Computed values

When O5 Ru1 Sr2(100) [Pnma, no. 62] (top layer 2 O, then Sr (out of SrRu), O, Ru (out of SrRu) and SrO) is calculated with r2SCAN meta-GGA, the moment within spheres of topmost atoms (Ru) is 0.62 μB.

When Mn4 O12 Sr7(010) [P2_1/c, no. 14] (top layer O, then O, SrMn and O) is calculated with r²SCAN+U, the moment within spheres of topmost atoms (Mn) is 3.51 μB.

When the (100) surface of Fe3S [I-4] (ending in Fe over S and Fe) is calculated with r2SCAN meta-GGA, the moment within spheres of topmost atoms (Fe) is 3.00 μB.

We ran r2SCAN meta-GGA on CrB-type YCo(110) (top layer Y, then Co) and found that its moment within spheres of topmost atoms (Co) is 1.59 μB.

We ran r2SCAN meta-GGA on Gd1 P2 Ru2(103) [I4/mmm, no. 139] (top layer Ru, then P) and found that its moment within spheres of topmost atoms (Gd) is 7.08 μB.

When Gd4 O12 Zr3(111) [P-1, no. 2] (top layer O, then O and O) is calculated with r2SCAN meta-GGA, the moment within spheres of topmost atoms (Gd) is 6.85 μB.

When La1 Sb1 Sc1(103) [I4/mmm, no. 139] (top layer half a plane of Sc, then Sb) is calculated with r²SCAN+rVV10, the moment within spheres of topmost atoms (Sc) is 0.52 μB and the moment within spheres of topmost atoms (La) is 0.19 μB.

When Ag2 F5(10-2) [P-1, no. 2] (top layer F, then F and F) is calculated with r2SCAN meta-GGA, the moment within spheres of topmost atoms (Ag) is 0.01 μB.